Formula	System	Theory	Remark	Result
hydroxylated m-ZrO2(-111) with 4.5 bridging OH/nm²	reaction O-H* + HfCpCl3 → O-HfCl3* + CpH (HfCpCl3 = trichloro(cyclopentadienyl)hafnium), surface cell area 1.33 nm², p = 10 Pa	transition-state theory on optB88-vdW//r2SCAN+rVV10	r2SCAN+rVV10 missed its lab check on sticking probabilities; a higher saddle may lie on the way	log10 of the back-reaction rate constant in s⁻¹ at 250 °C 9.1; log10 of the reaction probability per surface collision at 250 °C 0.0
a-HfO2 (6.7 OH/nm²)	reaction [C2H3O2]* + HfCp2Cl2 → Cl* + [C2H3O2]Hf(C5H5)2Cl* (HfCp2Cl2 = dichlorobis(cyclopentadienyl)hafnium) at a full inhibitor layer of acetic acid (bound by AcOH + OH* → C2H3O2* + H2O; 6.7 per nm²), surface cell area 1.19 nm², p = 10 Pa	transition-state theory on HSE06-D3(BJ)//r2SCAN+rVV10	not checked against measurements; a higher saddle may lie on the way; an unconfirmed saddle; in the adsorbed product the ligand only bridges to the surface; one patch of a glass that a learned potential made; with estimated vibrations	log10 of the back-reaction rate constant in s⁻¹ at 250 °C 10.8
bare TiN(100)	reaction MoCl5 → MoCl4* + Cl* at a full inhibitor layer of aniline (bound by aniline → C6H6N* + ½ H2; 4.5 per nm²), less one molecule per cell,, 1.78 nm² cell, gas at 10 Pa	transition-state theory on rev-vdW-DF2//r2SCAN+rVV10	not checked against measurements; from a constrained structure, not a true saddle; the top may be a constrained point on the way into the layer; with estimated vibrations	log10 of the back-reaction rate constant in s⁻¹ at 400 °C -8.8; log10 of the reaction probability per surface collision at 400 °C -0.2
bare C54 TiSi2(001) surface	reaction Ru(cymene)(chd) → C16H21Ru* + H* (by C-H scission; Ru(cymene)(chd) = (1,3-cyclohexadiene)(p-cymene)ruthenium), surface cell area 1.57 nm², p = 10 Pa	transition-state theory on rev-vdW-DF2//r2SCAN+rVV10	this method missed its lab check on sticking probabilities; a higher saddle may lie on the way; the slab has a lower form	log10 of the back-reaction rate constant in s⁻¹ at 250 °C 8.0; log10 of the reaction probability per surface collision at 250 °C 0.0
clean tungsten (110) surface	reaction Si(nPr)(OMe)3 → C6H15O3Si* + H* (by C-H scission; Si(nPr)(OMe)3 = trimethoxy(propyl)silane), surface cell area 1.13 nm², p = 10 Pa	transition-state theory on optB88-vdW//r2SCAN+rVV10	r2SCAN+rVV10 missed its lab check on sticking probabilities; other bonds change too; with estimated vibrations	log10 of the back-reaction rate constant in s⁻¹ at 250 °C 0.3
amorphous Al2O3 with 7.2 OH per nm²	reaction OH* + Hacac → acac* + H2O (Hacac = acetylacetone (enol)), 1.11 nm² cell, gas at 10 Pa	transition-state theory on rev-vdW-DF2//r2SCAN+rVV10	this method missed its lab check on sticking probabilities; one patch of a glass that a learned potential made; other bonds change too; the slab has a lower form	log10 of the back-reaction rate constant in s⁻¹ at 250 °C 10.8
bare Cu(111)	reaction [C2H2O2]H* + RuO4 → [C2H2O2]ORuO2(OH)* at a full inhibitor layer of acetic acid (bound by AcOH → C2H3O2* + ½ H2; 6.7 per nm²), 1.48 nm² cell, gas at 10 Pa	transition-state theory on rev-vdW-DF2//r2SCAN+rVV10	not checked against measurements; from a constrained structure, not a true saddle; with estimated vibrations	log10 of the back-reaction rate constant in s⁻¹ at 250 °C 9.3
bare Ru(0001)	reaction HfCp(NMe2)3 → C11H22HfN3* + H* (by C-H scission; HfCp(NMe2)3 = (cyclopentadienyl)tris(dimethylamido)hafnium) at a full inhibitor layer of pyridine (bound by pyridine → pyridine*; 2.5 per nm²), 1.57 nm² cell, gas at 10 Pa	transition-state theory on rev-vdW-DF2//r2SCAN+rVV10	not checked against measurements; a product has no bond to the surface, and might desorb; an unconfirmed saddle; with estimated vibrations	log10 of the back-reaction rate constant in s⁻¹ at 250 °C 11.4
amorphous SiO2 with 4.1 OH per nm²	reaction O-H* + MoF6 → O-MoF5* + HF at a full inhibitor layer of bis(dimethylamino)dimethylsilane (bound by SiMe2(NMe2)2 + H* → SiC4H12N* + C2H7N; 2.1 per nm²), less one molecule per cell,, 1.45 nm² cell, gas at 10 Pa	transition-state theory on optB88-vdW//r2SCAN+rVV10	not checked against measurements; one patch of a glass that a learned potential made; the reference layer relaxed to a lower form; the slab has a lower form; with estimated vibrations	log10 of the back-reaction rate constant in s⁻¹ at 400 °C 6.6; log10 of the reaction probability per surface collision at 400 °C -7.4
clean molybdenum (110) surface	reaction Si(nPr)(OMe)3 → SiC5H13O2* + CH2O* + H* (in which further bonds part too; Si(nPr)(OMe)3 = trimethoxy(propyl)silane), surface cell area 1.12 nm², p = 10 Pa	transition-state theory on rev-vdW-DF2//r2SCAN+rVV10	this method missed its lab check on sticking probabilities; other bonds change too; with estimated vibrations	log10 of the back-reaction rate constant in s⁻¹ at 250 °C -3.5
Cu2O(100) with bridging OH at an areal density of 5.6/nm², standing in for copper's native oxide	reaction Ru(cymene)(chd) → Ru(cymene)* + chd (with one of the surface's OH pulled off it and onto the Ru in the product's settled form; Ru(cymene)(chd) = (1,3-cyclohexadiene)(p-cymene)ruthenium), surface cell area 1.43 nm², p = 10 Pa	transition-state theory on HSE06-D3(BJ)//r2SCAN+rVV10	r2SCAN+rVV10 missed its lab check on sticking probabilities; a higher saddle may lie on the way; a lower path may exist; the saddle may be that of another motion; with estimated vibrations	log10 of the back-reaction rate constant in s⁻¹ at 250 °C 3.7; log10 of the reaction probability per surface collision at 250 °C -19.5
a-InGaZnO4 (6.9 OH/nm²)	reaction [C6H6N]* + MoO2Cl2 → Cl* + [C6H6N]MoO2Cl at a full inhibitor layer of aniline (bound by aniline + OH* → C6H6N* + H2O; 4.3 per nm²), less one molecule per cell,, surface cell area 1.16 nm², p = 10 Pa	transition-state theory on optB88-vdW//r2SCAN+rVV10	not checked against measurements; an unconfirmed saddle; in the adsorbed product the ligand only bridges to the surface; one patch of a glass that a learned potential made; the slab has a lower form; with estimated vibrations	log10 of the back-reaction rate constant in s⁻¹ at 400 °C 10.8
amorphous Si3N4, surface groups: 4.3 NH2/nm² + 4.3 NH/nm²	reaction [C2H3O2]* + Hf(MeCp)2Me2 → Me* + [C2H3O2]Hf(MeCp)2Me (Hf(MeCp)2Me2 = dimethylbis(methylcyclopentadienyl)hafnium) at a full inhibitor layer of acetic acid (bound by AcOH + NH2* → C2H3O2* + NH3; 4.3 per nm²), less one molecule per cell,, surface cell area 1.16 nm², p = 10 Pa	transition-state theory on ωB97M-V//r2SCAN+rVV10	not checked against measurements; from a constrained structure, not a true saddle; its edge-sharing tetrahedra may be unusually reactive; one patch of a glass that a learned potential made; the slab has a lower form; with estimated vibrations	log10 of the back-reaction rate constant in s⁻¹ at 250 °C -9.4; log10 of the reaction probability per surface collision at 250 °C -13.4
(0001) surface of wurtzite CoO bearing 5.7 bridging OH groups per square nanometre, representing cobalt native oxide	reaction MoCl5 → MoCl4* + Cl* at a full inhibitor layer of acetic acid (bound by AcOH + OH* → C2H3O2* + H2O; 5.7 per nm²), less one molecule per cell,, surface cell area 1.40 nm², p = 10 Pa	transition-state theory on r2SCAN+rVV10	not checked against measurements; from a constrained structure, not a true saddle; in the adsorbed product the ligand only bridges to the surface; its electronic state is in doubt; other bonds change too; the rate leaves out the wait in a deeper state, so may be far too fast; the top may be a constrained point on the way into the layer; with estimated vibrations	log10 of the back-reaction rate constant in s⁻¹ at 400 °C -2.2
bare tetragonal W2N(001), of the β-Mo2N type	reaction H2 → H* + H* (on the surface's metal atoms), surface cell area 1.46 nm², p = 10 Pa	transition-state theory on rev-vdW-DF2//r2SCAN+rVV10	r2SCAN+rVV10 missed its lab check on barriers; its electronic state is in doubt; the slab has a lower form	log10 of the back-reaction rate constant in s⁻¹ at 250 °C 8.7; log10 of the reaction probability per surface collision at 250 °C 0.0
AlN(0001) with 3/4 ML NH2 and 1/4 ML NH3 on the top-layer Al atoms	reaction N-H* + HfI4 → N-HfI3* + HI, surface cell area 1.00 nm², p = 10 Pa	transition-state theory on rev-vdW-DF2//r2SCAN+rVV10	this method missed its lab check on sticking probabilities; the adsorbed by-product has given its proton to another atom; the polar slab has an unscreened field	log10 of the back-reaction rate constant in s⁻¹ at 250 °C 10.3